When C12H17NO3 [P-1] is calculated with HSE06, the calculated band gap is 4.87 eV. We ran r2SCAN on ZnNi6Co [P4/mmm, #123] and found that its nearest neighbours (Co–Ni) is 2.45 Å, its nearest neighbours (Ni–Ni) is 2.45 Å and its nearest neighbours (Ni–Zn) is 2.48 Å.